- Ni2 Pt2 W1 in No. 12: MACE-MPA-0 (machine-learned potential) shear modulus (Hill average) 98.77 GPa, Young's modulus (Hill average) 263.9 GPa, Poisson's ratio (Hill average) 0.336, longitudinal speed of sound in a polycrystal 4.899 km/s, transverse speed of sound in a polycrystal 2.436 km/s, elastic Debye temperature 339.3 K